Computed values

ordered Ta0.6Nb0.4C (C2/m, No. 12), neutral Ta on the Nb site, calculated in a cell of 30 atoms; revTPSS; density of states within about 0.4 eV of the Fermi level: 0.324 states/eV per atom
Ge4 Si1 Sn1 (P3m1, No. 156); DFT-PBEsol; density of states within about 0.4 eV of the Fermi level: 0.085 states/eV per atom